Computed values

* Cu3In2AlO6 (space group C2/m), +3% biaxial strain in the (001) plane: PBEsol electron effective mass 0.48 electron masses
* cubic WO3: r2SCAN (remark: doubtful) electron effective mass 0.26 electron masses; vs lab value: WO3 (P21/c): electron mass 0.9 m_e (298 K, approximate value)
* inverse spinel SnMg2O4 (space group Imma): PBE+D3 electron effective mass 0.29 electron masses
* ordered MoS1.5Te0.5, sheet, under an in-plane biaxial strain of +1.5%: GLLB-SC electron effective mass 0.42 electron masses
* In4V2O7 (space group P-3m1): r2SCAN electron effective mass 0.72 electron masses
* InAl2Sb3 (space group P1), +4.5% uniaxial strain along [001]: r2SCAN electron effective mass 0.16 electron masses
* T2-Al2MgC2, +2.4% biaxial strain parallel to (0001), zero out-of-plane strain: GLLB-SC electron effective mass 0.39 electron masses
* α-Si3N4 (space group P31c), -1.5% uniaxial strain along [11-20], other dimensions held: PBEsol electron effective mass 0.68 electron masses; vs lab value: Si3N4 (amorphous): electron mass 0.5 m_e (film, approximate value)
* Mg3Cd2S4Te (space group R3m): PW91 electron effective mass 0.17 electron masses
* BeCdSSe (space group P3m1): vdW-DF-cx electron effective mass 0.15 electron masses
* Sn2Mg2GeO8 (space group C2/m): PBEsol electron effective mass 0.29 electron masses
* ordered BeSe0.25S0.75 (space group P-43m): SCAN electron effective mass 0.34 electron masses
* barium silver zirconium telluride (BaAg2ZrTe4) (space group Cmm2), +1% [010] uniaxial strain, lateral dimensions fixed: AM05 electron effective mass 0.53 electron masses
* tin chloride (SnCl4) (space group P2/c): LDA (remark: doubtful) electron effective mass 1.22 electron masses
* indium gallium aluminum nitride (In6GaAlN8) (space group P3m1), -1.5% strain applied along the [0001] axis: PBE+D4 electron effective mass 0.06 electron masses
* AuBr (space group P42/ncm), -1.5% uniaxial strain along [100]: revPBE+D3(BJ) electron effective mass 0.61 electron masses
* strontium barium titanium oxide (SrBaTi2O6) (space group P4/mmm), (001) biaxial strain, ε = +2%: r2SCAN+D3(BJ) electron effective mass 0.64 electron masses
* yttrium oxide (Y2O3) (space group R-3c), (11-20) biaxial strain, ε = -2.4%: WC electron effective mass 0.51 electron masses
* Zn6S5Se (space group P3m1), -3% biaxial strain in the (0001) plane: GLLB-SC electron effective mass 0.20 electron masses
* calcium strontium titanium oxide (CaSrTi2O6) (space group Amm2), (001) biaxial strain, ε = -1%: r2SCAN electron effective mass 0.67 electron masses
* MgFBr (space group P6_3/mmc): r2SCAN electron effective mass 0.39 electron masses
* Al4Te2SeS (space group P3m1), +1% uniaxial strain along [1-100]: GLLB-SC electron effective mass 0.44 electron masses
* TiSi2O6 (space group C222), (100) biaxial strain, ε = +2.4%: PBE (remark: doubtful) electron effective mass 2.60 electron masses
* GaB4P5 (space group Cm), (001) biaxial strain, ε = +2.4%: PBEsol electron effective mass 0.31 electron masses
* lead hafnium zirconium oxide (Pb2HfZrO6) (space group R3m), +1% [11-20] uniaxial strain, lateral dimensions fixed: PBE (remark: doubtful) electron effective mass 0.34 electron masses
* lithium silver fluoride (LiAgF2) (space group R-3m): PBE electron effective mass 1.05 electron masses
* ordered Hf0.25Ti0.75O2 (space group P2/m): PBE (remark: doubtful) electron effective mass 0.88 electron masses
* rock-salt RbBr (space group Fm-3m), -1% biaxial strain in the (001) plane: r2SCAN electron effective mass 0.37 electron masses
* ordered Zr0.25Ti0.75O2 (space group Immm), (001) biaxial strain, ε = +1%: r2SCAN (remark: doubtful) electron effective mass 1.08 electron masses
* AlBN2 (space group P3m1), (0001) biaxial strain, ε = -3%: GLLB-SC (remark: doubtful) electron effective mass 1.16 electron masses
* pyrophanite (MnTiO3) (space group R-3), -3% biaxial strain in the (0001) plane: PBEsol electron effective mass 1.93 electron masses
* Li2TaNbO6 (space group R3): AM05 (remark: doubtful) electron effective mass 1.22 electron masses